Calculated properties

cubic diamond (carbon), substitutional silver atom (Ag(C)), charge +2, spin 1/2, about C3v symmetry, nucleus: Ag with 12 C at 1.89 to 2.56 Å, part of the defect, 1.89 Å from the atom with the most spin; HSE06; net unpaired spin inside the atomic Voronoi polyhedron 0.134 electrons; l = 0 projected spin population in the atom's PAW sphere -0.001 electrons; integrated p spin density inside the atomic PAW sphere 0.056 electrons; Nd↑ − Nd↓ in the atom's PAW sphere 0.052 electrons; Nf↑ − Nf↓ in the atom's PAW sphere 0.002 electrons
gaseous Sn(OAc), name: (acetato)tin; binary-encounter-Bethe (BEB) theory on Hartree-Fock orbitals with an ωB97M-V threshold (remark: this method missed its lab check); peak electron-impact total ionization cross section (TICS) 10.8 Å²
amorphous In-Ga-Zn oxide (In:Ga:Zn = 1:4:1), Zn atom (bonded to 5 O; 3.90 Å from the defect) at an O vacancy holding one H (charge +1; as H on metal; the missing O was bonded to 1 In, 2 Ga and 1 Zn; nearest metals Ga at 1.8 Å, Zn at 2.1 Å, Ga at 2.3 Å, In at 2.4 Å and Ga at 3.5 Å); LAK on r²SCAN geometries (remark: such values missed their lab check; a learned potential made the glass); zinc-67 quadrupolar coupling C_Q 26.2 MHz
a single Co adatom at a close-packed step of V(110); r²SCAN+rVV10 (remark: this method missed its lab check on barriers; the adatom is metastable, as it's lower once it enters or rearranges the surface; the program warned about an electronic state; functionals disagree on its spin); Ed on the upper terrace (hop mechanism) 0.236 eV; downhill hopping barrier across the step, from the upper edge 1.299 eV; exchange barrier for interlayer transport down the step, measured from the upper-edge site 0.347 eV
C-type dysprosium oxide, platinum at an interstitial site (Ptᵢ); HSE06 (remark: a lower state may be missing; spin-orbit coupling matters here, and is left out; less sure for a partly filled d or f shell; the host's gap may be too narrow; this method missed its lab check); (+2/0) transition level above the valence band 2.46 eV; (+2/0) transition level below the conduction band 3.00 eV; (0/−2) transition level above the valence band 3.95 eV; (0/−2) transition level below the conduction band 1.51 eV
SiH₂I₂* → SiHI₂* + H* over Si-terminated CoSi₂(111) in the presence of 6.3 CH₂CHCH₂ per nm², in-plane cell area 1.12 nm²; harmonic transition-state theory on rev-vdW-DF2 (remark: this method missed its lab check on clean surfaces' barriers; the surface itself rearranges; the layer rearranges into a higher form than its reference, and a lower one may exist; the search may have missed a lower arrangement of the layer; the barrier may be too low, as DFT didn't follow the whole path; may be too fast, as any rise to the separated fragments isn't counted); base-10 logarithm of the forward reaction rate constant in s⁻¹ at 200 °C -6.2; base-10 logarithm of the forward reaction rate constant in s⁻¹ at 300 °C -2.9; base-10 logarithm of the forward reaction rate constant in s⁻¹ at 400 °C -0.5; log10 of the probability of reaction per impinging gas molecule at 300 °C, provided the layer does not block it -16.1
Si₃N₄ (amorphous, rearranged, with NH₂ and NH), one impact of a neutral 25 eV H atom, incidence along the surface normal, impact parameter 1.12 Å with respect to N at 4.2 Å depth and 0.41 Å with respect to Si at 5.2 Å depth, surface temperature 0 K, depth counted downward from the top host atom; r²SCAN molecular dynamics (remark: one trajectory, not a mean; a learned potential made the glass); distance from the impinging particle to its closest neighbor after 33.6 fs of simulation time 3.02 Å
rhombohedral LaAlO3 in R-3c, Bi on Al's site, net spin 1 μB at charge +1 and 0 μB at charge 0; r²SCAN (remark: one charge is never the lowest (negative U); such values missed their lab check); emission bandwidth at 0 K for electron capture by a center of charge +1 0.43 eV; emission FWHM at 0 K for hole capture in charge state 0 0.46 eV